Simulation summary

PBEsol gives B2 AlCo (space group Pm-3m) (+2.25% uniaxial strain along [001]) (remark: without LO-TO splitting) a top zone-centre optical mode of 337 cm⁻¹.
PET-OMat-S (machine-learned potential) predicts that hexagonal Ga<sub>2</sub>Ag<sub>3</sub>Au<sub>3</sub> (space group P-6m2) (remark: without LO-TO splitting) has a top zone-centre optical mode of 154 cm⁻¹.
PET-OMat-S (machine-learned potential) predicts that rhombohedral MoW<sub>5</sub>AlTa (space group R3m) (remark: without LO-TO splitting) has a top zone-centre optical mode of 304 cm⁻¹.
PBEsol+D3(BJ) gives hexagonal ordered CdS<sub>0.5</sub>Se<sub>0.5</sub> (space group P-6m2) (+1.2% biaxial strain in the (0001) plane) (remark: without LO-TO splitting) a top zone-centre optical mode of 222 cm⁻¹.